Computed values

| compound | symmetry | system | theory | remark | result |
|---|---|---|---|---|---|
| Pt₄SSe₆Te | P3m1 | bismuth atom occupying a selenium lattice site (site 3 of 6), on 1 of 24 sublattice sites | PBE+D3(BJ) | - | lattice constant a 3.797 angstrom; c-axis lattice parameter 19.43 angstrom; avg. dopant–NN distance (3 neighbors) 2.733 angstrom; change in average atomic volume 1.327 % |
| GaAl2N3 | Cmc21 | neutral Ga-on-N antisite (next to 1 Al and 3 Ga), 24-atom cell, from the pure elements | PBEsol+D3 | doubtful: it includes the strain energy of another functional's geometry | formation energy 8.79 eV |
| Rb₂TeBr₃Cl₃ | Fmm2 | - | LDA | - | average distance from Br to the nearest atom 2.673 angstrom |
| Ge3Si3N8 | R-3m | - | PBE | - | lattice constant a 5.696 angstrom; c-axis lattice parameter 13.95 angstrom |
| HfZrO4 | P-4m2 | neutral Hf vacancy, 24-atom cell | PBEsol | - | net spin magnetization integrated over the cell 4 Bohr magnetons; largest atomic spin magnetic moment 0.696 Bohr magnetons |
| spinel ZnNi₂O₄ | - | - | LDA | - | net spin moment 0.28 Bohr magnetons per atom |
| W₂Mo₂S₅Se₃ | Cm | ultrathin sheet, 2-layer | LDA | doubtful | E_vac − E_VBM 5.20 eV |
| PdTeSe | P3m1 | (11-20)-oriented surface, d_slab = 5.9 Å | PET-OMat-S (machine-learned potential) | - | surface energy per unit area 0.50 J m⁻² |